Simulation summary

Fe3Co3Li4Sb2O16 (P1, triclinic) was studied in r²SCAN+rVV10, where its nuclear quadrupole coupling constant (NQCC) of ¹²¹Sb equals 2.14 mm/s.